DFT results

crystal & system & theory & remark & result \\
\hline
bare (110) face of tungsten & reaction MoF6 → MoF5* + F* at a full inhibitor layer of ethanol (bound by EtOH → C2H5O* + ½ H2; 6.7 per nm²), less one molecule per cell,, 1.48 nm² cell, gas at 10 Pa & transition-state theory on rev-vdW-DF2//r2SCAN+rVV10 & not checked against measurements; each molecule is taken to wait as the bound ion; from a constrained structure, not a true saddle; the adsorbed precursor is ionized, so this holds only at about one per cell; the inhibitors move aside, over an unknown barrier; the reference layer relaxed to a lower form; the top may be a constrained point on the way into the layer; with estimated vibrations & log10 of the first-order rate constant for reaction of the adsorbed species, in s⁻¹, at 400 °C 3.2 \\
hydroxylated wurtzite ZnO(0001), with 5.6 bridging OH per nm² & reaction [C6H5N]H* + Ru(EtCp)2 → [C6H5N]Ru(EtCp)* + EtCpH (Ru(EtCp)2 = bis(ethylcyclopentadienyl)ruthenium) at a full inhibitor layer of aniline (bound by aniline + OH* → C6H6N* + H2O; 4.9 per nm²), less one molecule per cell,, 1.44 nm² cell, gas at 10 Pa & transition-state theory on rev-vdW-DF2//r2SCAN+rVV10 & not checked against measurements; from a constrained structure, not a true saddle; the polar slab has an unscreened field; with estimated vibrations & log10 of the first-order rate constant for reaction of the adsorbed species, in s⁻¹, at 250 °C -46.7 \\
amorphous WO3 with 4.1 OH per nm² (a model of tungsten's native oxide) & reaction [C2H3O2]* + MoCl5 → Cl* + [C2H3O2]MoCl4 at a full inhibitor layer of acetic acid (bound by AcOH + OH* → C2H3O2* + H2O; 3.4 per nm²), 1.46 nm² cell, gas at 10 Pa & transition-state theory on optB88-vdW//r2SCAN+rVV10 & not checked against measurements; from a constrained structure, not a true saddle; one patch of a glass that a learned potential made; with estimated vibrations & log10 of the first-order rate constant for reaction of the adsorbed species, in s⁻¹, at 400 °C -1.0 \\
amorphous HfO$_2$ surface bearing 6.7 OH groups per nm² & reaction [CHO2]* + Hf(NMe2)4 → NMe2* + [CHO2]Hf(NMe2)3* (Hf(NMe2)4 = tetrakis(dimethylamido)hafnium) at a full inhibitor layer of HCOOH (bound by HCOOH + OH* → CHO2* + H2O; 6.7 per nm²), less one molecule per cell,, 1.19 nm² cell, gas at 10 Pa & transition-state theory on rev-vdW-DF2//r2SCAN+rVV10 & not checked against measurements; from a constrained structure, not a true saddle; one patch of a glass that a learned potential made; with estimated vibrations & log10 of the first-order rate constant for reaction of the adsorbed species, in s⁻¹, at 250 °C 11.2 \\
bare Ru(0001) & reaction HfCl4 → HfCl3* + Cl* at a full inhibitor layer of CF3COOH (bound by CF3COOH → C2O2F3* + ½ H2; 6.3 per nm²), less one molecule per cell,, 1.57 nm² cell, gas at 10 Pa & transition-state theory on rev-vdW-DF2//r2SCAN+rVV10 & not checked against measurements; from a constrained structure, not a true saddle; includes a rearrangement of the surface; the inhibitors move aside, over an unknown barrier; the top may be a constrained point on the way into the layer; with estimated vibrations & log10 of the first-order rate constant for reaction of the adsorbed species, in s⁻¹, at 250 °C 1.7 \\
amorphous SiO2 with 4.1 OH per nm² & reaction O-H* + HfCl4 → O-HfCl3* + HCl at a full inhibitor layer of benzoic acid (bound by PhCOOH + OH* → C7H5O2* + H2O; 3.4 per nm²), 1.45 nm² cell, gas at 10 Pa & transition-state theory on optB88-vdW//r2SCAN+rVV10 & not checked against measurements; one patch of a glass that a learned potential made; the slab has a lower form; with estimated vibrations & log10 of the first-order rate constant for reaction of the adsorbed species, in s⁻¹, at 250 °C -4.6 \\
Si0.5Ge0.5(100)-(2×1), with one H on each dimer atom & reaction GeCl4 → GeCl3* + Cl* (opening one of the surface's Si-Ge bonds), 1.22 nm² cell, gas at 10 Pa & transition-state theory on HSE06-D3(BJ)//r2SCAN+rVV10 & r2SCAN+rVV10 missed its lab check on sticking probabilities; a lower path may exist; an upper limit; one random arrangement of the alloy; other bonds change too; with estimated vibrations & log10 of the first-order rate constant for reaction of the adsorbed species, in s⁻¹, at 250 °C -3.3 \\
clean (001) surface of C54-TiSi$_2$ & reaction Hf(NMe2)4 → C8H23HfN4* + H* (by C-H scission; Hf(NMe2)4 = tetrakis(dimethylamido)hafnium) at a full inhibitor layer of butanethiol (bound by BuSH → C4H9S* + H*; 5.1 per nm²), less one molecule per cell,, 1.57 nm² cell, gas at 10 Pa & transition-state theory on rev-vdW-DF2//r2SCAN+rVV10 & not checked against measurements; an unconfirmed saddle; the slab has a lower form; with estimated vibrations & log10 of the first-order rate constant for reaction of the adsorbed species, in s⁻¹, at 250 °C -12.6 \\